Simulation summary

We ran r2SCAN meta-GGA on trigonal Fe5MnGe3 [P-31m] and found that its shear modulus is 30 GPa and its Young's modulus is 83 GPa.
When orthorhombic BiCu2Sr2Ba5 [Cmc21] is calculated with r2SCAN+rVV10, the volume is 43.1 Å³ per atom.